DFT results

r2SCAN gives MgZnO₂ in space group Pmc2₁ with 1.56% Cl substitution on the O sublattice, 6.6×10²⁰ cm⁻³ (ordered alloy, periodic array of neutral dopants, site beside 2 Mg and 2 Zn, at the undoped r2SCAN lattice, site symmetry m, no spin-orbit coupling) (remark: not checked against measurements; another form is close in energy, and other methods may prefer it) a Fermi energy referenced to the CBM (RBA, dopant-free host, same electron density) of 0.752 eV and a g(E_F) of the undoped host in the rigid-band model at equal electron concentration of 1.6e+21 per eV per cm³.
r2SCAN on r2SCAN+rVV10 geometries predicts that a Hf atom (in C8H26HfN4; bonded to 4 N, and to 2 O of the surface) of reacted Hf(NMe2)4 (turned into C8H26HfN4 (with H2 from the slab, on O)) on (001)-oriented monoclinic ZrO₂ after surface hydroxylation (7.5 × 10¹⁴ OH/cm² in bridging sites) (coverage 0.93 per nm²) (remark: other products may be lower) has a ground-state Bader charge of Hf of 2.49 e, a Hf Bader charge (core-hole state, incl. hole charge) of 2.52 e and an increase in the adsorbate's Bader electron population with the core hole (an overestimate of the charge transfer) of 0.30.
PBEsol + non-self-consistent spin-orbit coupling on rescaled r2SCAN geometries gives a substrate-free layer, 0.45 nm thick, parallel to the (101) plane of Al₃Hf (space group I4/mmm) (D022 structure, 5 atomic layers, both faces Al-terminated and cut 0.90 Å above the next Al layer, 300 K, current along [1-1-1]) (remark: not checked against measurements) a ballistic conductance per unit width G/W of 4.24 G₀/nm, a ballistic conductance per unit area of 0.734 ×10¹⁵ S/m², a specific ballistic conductance (G/A) divided by its bulk value of 1.53 and a conductivity relative to bulk at the same constant relaxation time of 1.27.
r2SCAN+rVV10 gives the 8-formula-unit KTaO₃ perovskite supercell with 1 Na substituted for K (stress-free, space group Pm-3m) (remark: not checked against measurements) an average K bond length of 2.814 Å, a shortest K bond length of 2.805 Å, an ECN of K of 12.0, a maximum atomic displacement of K relative to its ideal position of 0.00 Å, an average Na bond length of 2.793 Å and a shortest Na bond length of 2.793 Å.
RPBE//rev-vdW-DF2 gives the reaction AlH(CH3)2* → Al(CH3)2* + H* on Al/Sc-terminated Al3Sc(111) precovered with 8.6 CH3 per nm² (1.16 nm² cell) (remark: this method puts whole depositions too far uphill) an energy change of the surface reaction, each species adsorbed on its own of 0.38 eV.
rev-vdW-DF2 predicts that CO₂ adsorbed on the Ir(211) surface precovered with 9.1 × 10^14 CO/cm² (1.09 nm² cell) (remark: this method missed its lab check on clean surfaces) has an energy of adsorption (negative = exothermic) of -0.18 eV.
RPBE predicts that one helium atom captured by a single vacancy in cobalt (Co) (space group Fm3̄m) (ferromagnetic, vacancies in equilibrium, under 1 bar of He, if no compound forms) (remark: not checked against measurements) has a log10 of the helium solubility (atoms per host atom) at 100 °C of -57.8, a log10 of the helium solubility (atoms per host atom) at 400 °C of -34.7 and a log10 of the helium solubility (atoms per host atom) at 800 °C of -24.0.
LAK on r2SCAN geometries gives an O atom (neighbours Ga at 1.84 Å (which has 4 O), Zn at 2.05 Å (5 O), In at 2.07 Å (3 O); 3.35 Å from the defect) at an O vacancy with one H 2.5 Å away (charge 0; as H on metal; the missing O was bonded to 1 In, 1 Ga and 1 Zn; the metals nearest to the vacant site are In at 2.0 Å, Zn at 2.2 Å, In at 2.6 Å, Ga at 3.1 Å and Zn at 3.1 Å) in low-density amorphous InGaZnO₄ (5.24 g/cm³) (remark: not checked against measurements; a learned potential made the glass; this form is never the stable one in HSE06) an isotropic ¹⁷O hyperfine constant a_iso of -41.0 MHz, a smallest-magnitude principal value of the ¹⁷O hyperfine tensor of -31.7 MHz, an intermediate-magnitude principal value of the ¹⁷O hyperfine tensor of -32.2 MHz and a largest-magnitude ¹⁷O A-tensor principal component of -59.2 MHz.
HSE06 predicts that Ge on Si's site next to S on O's site in alpha-quartz SiO2 (space group P3221) (charge -1, spin 1/2, about C1 symmetry, nucleus: O with 1 Si at 1.59 Å and 1 Ge at 1.84 Å, 1.84 Å from the atom with the most spin) (remark: a lower, rearranged state exists) has a ¹⁷O isotropic hyperfine coupling constant of -126 MHz, a ¹⁷O anisotropic HFCC A_aniso (A∥ = A_iso + 2A_aniso) of -24.1 MHz, a ¹⁷O C_Q of -4.51 MHz, an EFG asymmetry parameter η of 0.82, a Voronoi spin population of the atom of 0.150 electrons and a l = 0 projected spin population in the atom's PAW sphere of 0.014 electrons.
r2SCAN predicts that an interstitial Cr solute atom in hydrogenated amorphous silicon carbonitride SiCN:H (39% H) (mean over cells' lowest sites) (remark: not checked against measurements; the glass is a bond-switching model; inside a band) has an ε(3+/2+) − E_v of -0.82 eV.
PBEsol gives antipolar Pbca ZrO₂ co-doped with 6.25% La on the cation sublattice and 3.12% F on the anion sublattice (stress-free, one quasi-random Zr30La2O62F2 cell) (remark: not checked against measurements) a shortest pseudocubic lattice parameter of 5.072 Å, an intermediate pseudocubic lattice parameter of 5.122 Å and a longest pseudocubic lattice constant of 5.269 Å.
LDA on r2SCAN+rVV10 geometries gives a free-standing (211) slab of antipolar orthorhombic (Pbca) Hf₀.₅Zr₀.₅O₂ with 5 cation layers (indexed on a 10.0 × 5.2 × 5.1 Å cell, Hf and Zr in alternate planes, in-plane lattice relaxed, with areas as cut, bare) (remark: not checked against measurements) a specific surface energy (mean of both faces) of 1.38 J/m², an E − E(bulk monoclinic P21/c) of 416.3 meV per cation, a polymorph energy of the bulk from which the slab was cut, measured from the monoclinic (P21/c) bulk of 26.8 meV per cation and a size of the vacuum-level shift from one face to the other of 0.05 eV.